First-principles data

Ta3N5 (Cmcm), interstitial Ru, in the growth that favours it most, with chemical potentials relative to the elements of 0 eV for Ru | r²SCAN with HSE06 band edges (remark: a lower state may be missing; an unsure finite-size correction; not checked against measurements) | formation energy in the +6 charge state with the Fermi level at the valence band maximum -2.85 eV | formation energy in the +5 charge state with the Fermi level at the valence band maximum -2.84 eV
rhombohedral LiNbO3 (R3c, rhombohedral), tantalum atom occupying a lithium lattice site, at the chemical-potential limit giving the lowest formation energy, Δμ(Ta) = -2.05 eV, Δμ(Li) = -2.02 eV (elemental references) | r²SCAN with HSE06 band edges + a polaron self-interaction correction (remark: not checked against measurements) | formation energy in the +3 charge state with the Fermi level at the valence band maximum -10.52 eV
monoclinic ZrO2 (P2_1/c, monoclinic), nitrogen atom occupying an oxygen lattice site, 4e Wyckoff site, 3 Zr + 1 O neighbours, mean distance 2.21 Å, most favourable growth conditions, Δμ_N = -1.03 eV and Δμ_O = -4.17 eV relative to the elemental phases | r²SCAN with HSE06 band edges (remark: an unsure finite-size correction; not checked against measurements) | formation energy in the +5 charge state with the Fermi level at the valence band maximum -4.30 eV | formation energy in the +4 charge state with the Fermi level at the valence band maximum -3.86 eV
tungstenite (WS2) (P6_3/mmc, hexagonal), iodine atom occupying a sulfur lattice site, at the chemical-potential limit giving the lowest formation energy, Δμ(I) = -1.06 eV, Δμ(S) = -1.37 eV (elemental references) | r²SCAN+rVV10 with HSE06 band edges (remark: not converged with the cell's size; not checked against measurements) | formation energy in the +1 charge state with the Fermi level at the valence band maximum 1.63 eV | formation energy in the 0 charge state with the Fermi level at the valence band maximum 2.80 eV | formation energy in the -1 charge state with the Fermi level at the valence band maximum 4.29 eV | defect formation energy E^f for a mid-gap Fermi level 2.42 eV
wurtzite AlN, phosphorus interstitial, Δμi = 0 for all elements, relative to the elemental phases | HSE (remark: a lower state may be missing; an unsure finite-size correction; not checked against measurements) | formation energy in the +5 charge state with the Fermi level at the valence band maximum -1.34 eV
m-HfO2, titanium atom occupying a hafnium lattice site, at the chemical-potential limit giving the lowest formation energy, Δμ(Ti) = -2.02 eV, Δμ(Hf) = -3.43 eV (elemental references) | r²SCAN with HSE06 band edges (remark: not checked against measurements) | formation energy in the 0 charge state with the Fermi level at the valence band maximum 0.44 eV | formation energy in the -1 charge state with the Fermi level at the valence band maximum 4.39 eV | formation energy in the -2 charge state with the Fermi level at the valence band maximum 9.44 eV | defect formation energy E^f for a mid-gap Fermi level 0.44 eV
monoclinic As2Se3 (P21/c), Sb on As's site, on the 4e site with 3 Se neighbours at a mean 2.43 Å, in the growth that favours it most, with chemical potentials relative to the elements of -0.38 eV for Sb and 0 eV for As | r²SCAN+rVV10 with HSE06 band edges (remark: not checked against measurements) | formation energy in the 0 charge state with the Fermi level at the valence band maximum 0.11 eV | formation energy in the -2 charge state with the Fermi level at the valence band maximum 4.11 eV | defect formation energy E^f for a mid-gap Fermi level 0.11 eV
hexagonal CdS, chlorine interstitial, growth conditions chosen to minimise the dopant's formation energy, Cl chemical potential -1.35 eV referenced to the element | r²SCAN+rVV10 with HSE06 band edges (remark: a lower state may be missing; not checked against measurements) | formation energy in the +1 charge state with the Fermi level at the valence band maximum 1.17 eV | formation energy in the -1 charge state with the Fermi level at the valence band maximum 3.15 eV | defect formation energy E^f for a mid-gap Fermi level 2.04 eV
cubic AlP, tin atom occupying a phosphorus lattice site, at the chemical-potential limit giving the lowest formation energy, Δμ(Sn) = 0 eV, Δμ(P) = -1.49 eV (elemental references) | r²SCAN with HSE06 band edges (remark: not checked against measurements) | formation energy in the +2 charge state with the Fermi level at the valence band maximum 1.15 eV | formation energy in the +1 charge state with the Fermi level at the valence band maximum 1.28 eV | formation energy in the 0 charge state with the Fermi level at the valence band maximum 2.06 eV | formation energy in the -1 charge state with the Fermi level at the valence band maximum 3.38 eV | defect formation energy E^f for a mid-gap Fermi level 2.06 eV
ordered In0.75Al0.25As (P-43m, cubic), oxygen atom occupying an arsenic lattice site, atomically ordered alloy, growth limit most favourable to defect formation, oxygen and arsenic chemical potentials of -5.29 and -0.72 eV, respectively, measured from the elements | r²SCAN+rVV10 with HSE06 band edges (remark: not checked against measurements) | formation energy in the +1 charge state with the Fermi level at the valence band maximum 2.80 eV | formation energy in the 0 charge state with the Fermi level at the valence band maximum 3.61 eV | formation energy in the -1 charge state with the Fermi level at the valence band maximum 4.30 eV | formation energy in the -2 charge state with the Fermi level at the valence band maximum 6.18 eV | defect formation energy E^f for a mid-gap Fermi level 3.32 eV
zinc blende GaP, carbon atom occupying a phosphorus lattice site, at the chemical-potential limit giving the lowest formation energy, Δμ(C) = 0 eV, Δμ(P) = -1.05 eV (elemental references) | r²SCAN with HSE06 band edges + a hydrogenic model with r²SCAN's band mass (remark: not checked against measurements) | formation energy in the 0 charge state with the Fermi level at the valence band maximum 2.27 eV
GeAsSe (Pnna, orthorhombic), ruthenium interstitial, growth conditions chosen to minimise the dopant's formation energy, Ru chemical potential -1.15 eV referenced to the element | r²SCAN+rVV10 with HSE06 band edges (remark: a lower state may be missing; not checked against measurements) | formation energy in the +3 charge state with the Fermi level at the valence band maximum 1.68 eV | formation energy in the +2 charge state with the Fermi level at the valence band maximum 1.54 eV | formation energy in the +1 charge state with the Fermi level at the valence band maximum 2.13 eV | formation energy in the 0 charge state with the Fermi level at the valence band maximum 3.05 eV | formation energy in the -1 charge state with the Fermi level at the valence band maximum 4.54 eV | formation energy in the -3 charge state with the Fermi level at the valence band maximum 8.81 eV
alpha-Si3N4, potassium atom occupying a silicon lattice site, Wyckoff 6c, CN = 4 (N), d_avg = 1.74 Å, growth conditions minimizing the formation energy, with μ_K − μ_K(element) = -0.49 eV and μ_Si − μ_Si(element) = -1.6 eV | r²SCAN with HSE06 band edges (remark: not converged with the cell's size; not checked against measurements) | formation energy in the 0 charge state with the Fermi level at the valence band maximum 7.40 eV | formation energy in the -1 charge state with the Fermi level at the valence band maximum 8.79 eV | formation energy in the -2 charge state with the Fermi level at the valence band maximum 11.93 eV | defect formation energy E^f for a mid-gap Fermi level 5.72 eV
rhombohedral Bi2Te3 (R-3m, rhombohedral), hydrogen interstitial, growth conditions chosen to minimise the dopant's formation energy, H chemical potential -0.71 eV referenced to the element | r²SCAN+rVV10 with HSE06 band edges (remark: a lower state may be missing; not converged with the cell's size; not checked against measurements) | formation energy in the 0 charge state with the Fermi level at the valence band maximum 1.96 eV
fluorite CeO2, sodium atom occupying a cerium lattice site, at the chemical-potential limit giving the lowest formation energy, Δμ(Na) = -1.89 eV, Δμ(Ce) = -8.97 eV (elemental references) | r²SCAN with HSE06 band edges (remark: not checked against measurements) | formation energy in the +1 charge state with the Fermi level at the valence band maximum 3.30 eV | formation energy in the 0 charge state with the Fermi level at the valence band maximum 4.04 eV | formation energy in the -1 charge state with the Fermi level at the valence band maximum 5.48 eV | formation energy in the -2 charge state with the Fermi level at the valence band maximum 7.17 eV | formation energy in the -3 charge state with the Fermi level at the valence band maximum 8.12 eV | defect formation energy E^f for a mid-gap Fermi level 2.68 eV
w-InN, tin atom occupying an indium lattice site, μ_Sn − μ_Sn(elemental) = 0 eV, μ_In − μ_In(elemental) = 0 eV | r²SCAN with HSE06 band edges + a hydrogenic model with r²SCAN's band mass (remark: an unsure finite-size correction; not checked against measurements) | formation energy in the 0 charge state with the Fermi level at the valence band maximum -0.76 eV
3R-MoS2, phosphorus atom occupying a molybdenum lattice site, at the chemical-potential limit giving the lowest formation energy, Δμ(P) = -0.33 eV, Δμ(Mo) = -2.66 eV (elemental references) | r²SCAN+rVV10 with HSE06 band edges (remark: not checked against measurements) | formation energy in the +1 charge state with the Fermi level at the valence band maximum 3.13 eV | formation energy in the 0 charge state with the Fermi level at the valence band maximum 3.09 eV | formation energy in the -1 charge state with the Fermi level at the valence band maximum 3.45 eV | formation energy in the -2 charge state with the Fermi level at the valence band maximum 5.06 eV | defect formation energy E^f for a mid-gap Fermi level 2.73 eV
ordered Hf0.5Zr0.5O2 (P-1, triclinic), arsenic interstitial, chemically ordered alloy, growth conditions giving the lowest formation energy, Δμ(As) = 0 eV with respect to elemental As | r²SCAN with HSE06 band edges (remark: a lower state may be missing; not checked against measurements) | formation energy in the +3 charge state with the Fermi level at the valence band maximum -3.80 eV | formation energy in the +2 charge state with the Fermi level at the valence band maximum -0.27 eV | formation energy in the +1 charge state with the Fermi level at the valence band maximum 1.87 eV | formation energy in the -1 charge state with the Fermi level at the valence band maximum 9.95 eV | formation energy in the -2 charge state with the Fermi level at the valence band maximum 14.58 eV | formation energy in the -3 charge state with the Fermi level at the valence band maximum 18.60 eV
YAl3N4 (Cm, monoclinic), antimony atom occupying an aluminum lattice site, chemically ordered alloy, host site 2a with 4-fold N coordination, d_avg = 1.96 Å, in the growth limit that most favors the defect, μ_Sb = 0 eV and μ_Al = -2.23 eV vs. the elements | r²SCAN with HSE06 band edges (remark: the host itself is unstable; the chemical potentials are unsure; not checked against measurements) | formation energy in the +2 charge state with the Fermi level at the valence band maximum -1.32 eV | formation energy in the +1 charge state with the Fermi level at the valence band maximum 0.56 eV | formation energy in the 0 charge state with the Fermi level at the valence band maximum 2.47 eV | formation energy in the -1 charge state with the Fermi level at the valence band maximum 5.38 eV | formation energy in the -2 charge state with the Fermi level at the valence band maximum 8.22 eV | defect formation energy E^f for a mid-gap Fermi level 2.39 eV
wurtzite GaN (P63mc), Cl on N's site, in the growth that favours it most, with chemical potentials relative to the elements of -1.82 eV for Cl and -1.3 eV for N | r²SCAN with HSE06 band edges (remark: not converged with the cell's size; not checked against measurements) | formation energy in the +2 charge state with the Fermi level at the valence band maximum -1.33 eV | defect formation energy E^f for a mid-gap Fermi level 1.88 eV
bixbyite In2O3 (Ia-3, cubic), hafnium atom occupying an indium lattice site, Wyckoff position 24d, 6-fold coordinated by O, mean distance 2.19 Å, chemical potentials at the lowest formation energy: Δμ(Hf) = -5.26 eV, Δμ(In) = -0.02 eV (referenced to the elements) | r²SCAN with HSE06 band edges + a hydrogenic model with r²SCAN's band mass (remark: not checked against measurements) | formation energy in the 0 charge state with the Fermi level at the valence band maximum -0.26 eV
cubic CaF2, tungsten atom occupying a calcium lattice site, at the chemical-potential limit giving the lowest formation energy, Δμ(W) = 0 eV, Δμ(Ca) = -5.96 eV (elemental references) | r²SCAN with HSE06 band edges (remark: not checked against measurements) | formation energy in the +2 charge state with the Fermi level at the valence band maximum -8.60 eV | formation energy in the +1 charge state with the Fermi level at the valence band maximum -2.98 eV | formation energy in the 0 charge state with the Fermi level at the valence band maximum 4.56 eV | defect formation energy E^f for a mid-gap Fermi level 0.84 eV
wurtzite CdSe (P6_3mc, hexagonal), sodium atom occupying a cadmium lattice site, at the chemical-potential limit giving the lowest formation energy, Δμ(Na) = -1.98 eV, Δμ(Cd) = -1.42 eV (elemental references) | r²SCAN+rVV10 with HSE06 band edges + a hydrogenic model with r²SCAN's band mass (remark: not checked against measurements) | formation energy in the 0 charge state with the Fermi level at the valence band maximum 1.45 eV
WO3 (P21/c), Sn on W's site, in the growth that favours it most, with chemical potentials relative to the elements of -3.41 eV for Sn and -5.96 eV for W | r²SCAN with HSE06 band edges (remark: not checked against measurements) | formation energy in the +2 charge state with the Fermi level at the valence band maximum 2.01 eV | formation energy in the +1 charge state with the Fermi level at the valence band maximum 3.02 eV | formation energy in the -2 charge state with the Fermi level at the valence band maximum 6.21 eV | defect formation energy E^f for a mid-gap Fermi level 3.11 eV
Al7BN8 (Cm, monoclinic), titanium atom occupying an aluminum lattice site, at the 4b lattice site of an ordered alloy, with 4 nitrogen neighbours averaging 1.90 Å from the site, grown to favour this defect most, with titanium at a chemical potential of -1.89 eV and aluminum at -1.25 eV, taking the pure elements as zero | r²SCAN with HSE06 band edges (remark: the host itself is unstable; the chemical potentials are unsure; not checked against measurements) | formation energy in the +1 charge state with the Fermi level at the valence band maximum -1.65 eV | formation energy in the 0 charge state with the Fermi level at the valence band maximum 1.75 eV | formation energy in the -1 charge state with the Fermi level at the valence band maximum 6.16 eV | formation energy in the -2 charge state with the Fermi level at the valence band maximum 10.95 eV | formation energy in the -3 charge state with the Fermi level at the valence band maximum 16.40 eV | defect formation energy E^f for a mid-gap Fermi level 0.89 eV
MgAl2O4 spinel (Fd-3m, cubic), sodium interstitial, growth conditions chosen to minimise the dopant's formation energy, Na chemical potential -0.04 eV referenced to the element | r²SCAN with HSE06 band edges + a hydrogenic model with r²SCAN's band mass (remark: a lower state may be missing; not checked against measurements) | formation energy in the 0 charge state with the Fermi level at the valence band maximum 5.75 eV
ZnInGaO4 (R3m, rhombohedral), titanium atom occupying a zinc lattice site, at the chemical-potential limit giving the lowest formation energy, Δμ(Ti) = -3.92 eV, Δμ(Zn) = -0.21 eV (elemental references) | r²SCAN with HSE06 band edges + a polaron self-interaction correction (remark: not checked against measurements) | formation energy in the +1 charge state with the Fermi level at the valence band maximum -2.64 eV
beta-Ga2O3, sulfur atom occupying an oxygen lattice site, at the 4i position with 3 Ga nearest neighbours, average bond length 1.91 Å, with elemental reservoirs | HSE (remark: an unsure finite-size correction; not checked against measurements) | formation energy in the +6 charge state with the Fermi level at the valence band maximum -5.28 eV
alpha-GeTe (R3m, rhombohedral), erbium atom occupying a germanium lattice site, μ_Er − μ_Er(elemental) = 0 eV, μ_Ge − μ_Ge(elemental) = 0 eV | r²SCAN+rVV10 with HSE06 band edges (remark: the guest's 4f shell is frozen; not checked against measurements) | formation energy in the +1 charge state with the Fermi level at the valence band maximum -3.26 eV | defect formation energy E^f for a mid-gap Fermi level -2.90 eV
rhombohedral AlF3, ruthenium atom occupying an aluminum lattice site, μ_Ru − μ_Ru(elemental) = 0 eV, μ_Al − μ_Al(elemental) = 0 eV | r²SCAN with HSE06 band edges (remark: not checked against measurements) | formation energy in the +1 charge state with the Fermi level at the valence band maximum 4.71 eV | formation energy in the 0 charge state with the Fermi level at the valence band maximum 8.68 eV | formation energy in the -1 charge state with the Fermi level at the valence band maximum 15.54 eV | defect formation energy E^f for a mid-gap Fermi level 8.68 eV
ordered Ga0.125Al0.875N (Cm, monoclinic), yttrium atom occupying an aluminum lattice site, chemically ordered alloy, host site 2a with 4-fold N coordination, d_avg = 1.90 Å, in the growth limit that most favors the defect, μ_Y = -2.62 eV and μ_Al = -1.96 eV vs. the elements | r²SCAN with HSE06 band edges + a polaron self-interaction correction (remark: not converged with the cell's size; not checked against measurements) | formation energy in the +1 charge state with the Fermi level at the valence band maximum 1.70 eV
hexagonal La2O3 (P-3m1), interstitial Ru, in the growth that favours it most, with chemical potentials relative to the elements of 0 eV for Ru | r²SCAN with HSE06 band edges (remark: a lower state may be missing; not checked against measurements) | formation energy in the +3 charge state with the Fermi level at the valence band maximum -3.73 eV | formation energy in the +2 charge state with the Fermi level at the valence band maximum -2.04 eV | formation energy in the +1 charge state with the Fermi level at the valence band maximum 1.35 eV | formation energy in the 0 charge state with the Fermi level at the valence band maximum 5.18 eV | defect formation energy E^f for a mid-gap Fermi level 3.24 eV